Calculated properties

With GGA-PBEsol, we obtain for Ta₄N₅ [No. 87] a square-wire resistivity ρ (w = 8 nm, T = 300 K) of 21.7 micro-ohm cm.
Calculations on InMoZr₂ [No. 123] with GGA-PBEsol yield a square-wire resistivity ρ (w = 8 nm, T = 300 K) of 42.0 micro-ohm cm.
With GGA-PBEsol, we obtain for Y3Mg2Ru [P4/mmm] a square-wire resistivity ρ (w = 8 nm, T = 300 K) of 57.6 micro-ohm cm.
With GGA-PBEsol, we obtain for ZnPd₅P [No. 123] a square-wire resistivity ρ (w = 8 nm, T = 300 K) of 22.5 micro-ohm cm.
Calculations on Zr₄BN₃ [No. 221] with GGA-PBEsol yield a square-wire resistivity ρ (w = 8 nm, T = 300 K) of 31.8 micro-ohm cm.
With GGA-PBEsol, we obtain for Pt₄CaSi₂ [No. 136] a square-wire resistivity ρ (w = 8 nm, T = 300 K) of 23.5 micro-ohm cm.
With GGA-PBEsol, we obtain for Ta₅SeS [No. 107] a square-wire resistivity ρ (w = 8 nm, T = 300 K) of 40.8 micro-ohm cm.
With GGA-PBEsol, we obtain for Ni₂DyB₂ [No. 15] a square-wire resistivity ρ (w = 8 nm, T = 300 K) of 48.1 micro-ohm cm.
With GGA-PBEsol, we obtain for Pt₇ScCa₂P₃ [No. 119] a square-wire resistivity ρ (w = 8 nm, T = 300 K) of 63.1 micro-ohm cm.
With GGA-PBEsol, we obtain for 1T-ZrTe₂ [No. 164] a square-wire resistivity ρ (w = 8 nm, T = 300 K) of 66.9 micro-ohm cm.
Calculations on Ga₂Sr [No. 191] with GGA-PBEsol yield a square-wire resistivity ρ (w = 8 nm, T = 300 K) of 41.6 micro-ohm cm.
With GGA-PBEsol, we obtain for TaSe [No. 166] a square-wire resistivity ρ (w = 8 nm, T = 300 K) of 86.3 micro-ohm cm.